GaAl3B2P6 (space group C2, #5), C_P defect (next to 2 Al and 2 B), 1/18 substitution / PET-OMat-S (machine-learned potential) / substitution energy: 1.9 eV
Co3Sn2Se2 (space group R-3m, #166), I_Se defect, 1/8 substitution / PBEsol / substitution energy: 1.6 eV
open-framework elemental silicon (Si24), Co_Si defect (site 1 of 3), 1/60 substitution / TM (remark: doubtful: it includes the strain energy of another functional's geometry) / substitution energy: 2.2 eV
TaMoS2Se2, I_S defect (next to 2 Mo and 1 Ta) in a sheet, 1/12 substitution / r2SCAN+SOC (remark: doubtful: it includes the strain energy of another functional's geometry) / substitution energy: 0.5 eV
HfSnPt2Se8 (space group P2/m, #10), Fe_Pt defect (site 2 of 2), 1/4 substitution / rev-vdW-DF2 / substitution energy: 0.4 eV
Sr3Ga3Si2SbO14 (space group P321), Pb substituting for Ga, 1 in 6 / SevenNet-0 (machine-learned potential) / substitution energy: 3.4 eV
Cu3Au-type PdCu3, Li_Pd defect, 1/8 substitution / HSE06 (remark: doubtful: it includes the strain energy of another functional's geometry) / substitution energy: 0.4 eV
KAgCdSe2 (space group P-1, #2), Cu_Ag defect (site 2 of 2), 1/6 substitution / LDA (remark: doubtful: it includes the strain energy of another functional's geometry) / substitution energy: -0.1 eV